isolated Ca atom on free-standing monolayer 1H-MoS2 with one Nb-for-Mo substitution by HSE06+rVV10 on r2SCAN+rVV10 geometries (remark: not checked against measurements) → out-of-plane migration barrier through the layer from the landing site 7.61 eV
one vanadium atom on free-standing monolayer 1H-MoSe2 with oxygen in place of one selenium of the upper face by RPBE on r2SCAN+rVV10 geometries (remark: not checked against measurements; a trap on the path costs more to leave; assumes that the spin changes freely) → activation energy for passing through the sheet from above, starting from the landing site 1.60 eV, permeation barrier through the sheet from the lower side, relative to the adsorption site where the atom lands 1.34 eV
one Ta adatom on free-standing monolayer 1H-MoS2 with two S vacancies, one per face at the closest possible separation, under 4% biaxial tensile strain by RPBE on r2SCAN+rVV10 geometries (remark: not checked against measurements; leaving the opening costs more) → out-of-plane migration barrier through the layer from the landing site 1.96 eV
lone P atom on free-standing monolayer h-BN with one B vacancy whose 3 bordering atoms are exchanged for O by HSE06-D3(BJ) on r2SCAN+rVV10 geometries (remark: r2SCAN+rVV10 missed the one such barrier measured; bonds of the sheet break open; the atom probably desorbs more easily than it passes; assumes that the spin changes freely; partly strain, at r2SCAN+rVV10's lattice constant) → sheet-crossing barrier E_b referenced to the landing site 2.37 eV
one F atom on free-standing graphene with a divacancy whose 4 rim atoms are replaced by O by HSE06-D3(BJ) on r2SCAN+rVV10 geometries (remark: r2SCAN+rVV10 missed the one such barrier measured; the atom probably desorbs more easily than it passes; partly strain, at r2SCAN+rVV10's lattice constant) → sheet-crossing barrier E_b referenced to the landing site 4.77 eV
one Ga atom on a free-standing trigonal-prismatic (1H) WS2 monolayer with two adjacent S top-bottom pairs missing by rev-vdW-DF2 on r2SCAN+rVV10 geometries (remark: not checked against measurements) → out-of-plane migration barrier through the layer from the landing site 2.27 eV
one strontium atom on an unsupported, defect-free monolayer of 1T-HfS2 by rev-vdW-DF2 on r2SCAN+rVV10 geometries (remark: not checked against measurements; may not be converged; assumes that the spin changes freely) → out-of-plane migration barrier through the layer from the landing site 5.64 eV
one Au atom on free-standing pristine monolayer 1T-PtSe2 by r2SCAN+rVV10 (remark: not checked against measurements; may not be converged) → out-of-plane migration barrier through the layer from the landing site 1.94 eV
one Zr atom on free-standing monolayer h-BN with a 21.8° tilt boundary of pentagons and heptagons, with N-N bonds by r2SCAN+rVV10 (remark: not checked against measurements; a trap on the path costs more to leave; from below, a trap on the path costs more to leave; the highest hop lies on one face, not in the crossing; assumes that the spin changes freely) → activation energy for passing through the sheet from above, starting from the landing site 0.67 eV, permeation barrier through the sheet from the lower side, relative to the adsorption site where the atom lands 0.72 eV
single Cs atom on freestanding 1T-HfS2 monolayer with two S vacancies at nearest sites on opposite faces by RPBE on r2SCAN+rVV10 geometries (remark: not checked against measurements) → out-of-plane migration barrier through the layer from the landing site 3.95 eV
single Br atom on free-standing 1H-WS2 (monolayer), two S vacancies, one per face, at the shortest possible distance by rev-vdW-DF2 on r2SCAN+rVV10 geometries (remark: r2SCAN+rVV10 missed the one such barrier measured; bonds of the sheet break open; new bonds form within the sheet; an electronic state is unsure; the atom probably desorbs more easily than it passes; partly strain, at r2SCAN+rVV10's lattice constant) → sheet-crossing barrier E_b referenced to the landing site 4.73 eV
one Cl guest atom on free-standing monolayer h-BN containing a four-atom pore (one N site and its three neighbours) with 6 rim O substituents by HSE06-D3(BJ) on r2SCAN+rVV10 geometries (remark: r2SCAN+rVV10 missed the one such barrier measured; a trap on the path costs more to leave; the atom probably desorbs more easily than it passes; partly strain, at r2SCAN+rVV10's lattice constant) → sheet-crossing barrier E_b referenced to the landing site 1.25 eV
lone S atom on free-standing monolayer h-BN with one B vacancy whose 3 bordering atoms are exchanged for O by r2SCAN+rVV10 (remark: r2SCAN+rVV10 missed the one such barrier measured; bonds of the sheet break open; the atom probably desorbs more easily than it passes) → sheet-crossing barrier E_b referenced to the landing site 2.54 eV